Calculated properties

| Compound | Symmetry | Functional | Result |
|---|---|---|---|
| Mn3CrTe4 | P-3m1, #164 | DFT (r2SCAN) | states at the Fermi level per eV per atom of its element (Mn 3d) 0.24; states at the Fermi level per eV per atom of its element (Cr 3d) 1.85; states at the Fermi level per eV per atom of its element (Te 5s) 0.035; states at the Fermi level per eV per atom of its element (Te 5p) 0.27 |
| Ni7SnAs2 | I4/mmm | DFT (r2SCAN) | states at the Fermi level per eV per atom of its element (Ni 3d) 0.56; states at the Fermi level per eV per atom of its element (Sn 5s) 0.049; states at the Fermi level per eV per atom of its element (Sn 5p) 0.29; states at the Fermi level per eV per atom of its element (As 4s) 0.029; states at the Fermi level per eV per atom of its element (As 4p) 0.32 |